Simulation summary

| crystal | space group | system | theory | remark | result |
|---|---|---|---|---|---|
| barium platinum hafnium oxide Ba8PtHf7O24 | P-3m1, trigonal | (10-10) surface plane | r2SCAN+rVV10 | - | γ_surf 1.53 J m-2 |
| scandium selenide Sc3Se4 | Cmmm, orthorhombic | - | r2SCAN+rVV10 | - | total magnetic moment per atom 0.00 μB per atom |
| gold scandium sulfide AuScS2 | R-3m, rhombohedral | - | r2SCAN | - | compression modulus 71 GPa |
| copper zinc germanide Cu6ZnGe2 | P-62m, hexagonal | - | r2SCAN | - | spectral width of the hyperbolic region 0.00 eV; C* 4; color coordinate L* 85; red–green coordinate a* -2; color coordinate b* 3; minimum plasma energy over polarizations 6.42 eV |
| scandium aluminum nitride ScAl16N17 | Cmc2_1, orthorhombic | - | r2SCAN | without LO-TO splitting | top zone-centre optical mode 910 cm-1 |
| Ca-Pt-Sn compound CaPtSn | F-43m, cubic | - | r2SCAN | - | spectral width of the hyperbolic region 0.00 eV; C* 22; color coordinate L* 64; red–green coordinate a* 22; color coordinate b* -3; minimum plasma energy over polarizations 5.18 eV |
| Ca2Y6SbSe7 | P6_3/mmc, hexagonal | - | r2SCAN | - | total magnetic moment per atom 0.00 μB per atom |
| ruthenium beryllium silicide RuBe2Si | P4/mmm, tetragonal | (100) surface plane | PBEsol | - | work function 4.30 eV |